crystal  symmetry  system  functional  work function [eV]
LaCo2  I41/amd  (101) surface  r²SCAN  2.50
(101)-oriented H2Mo4N surface  Pbam  -  r²SCAN  4.27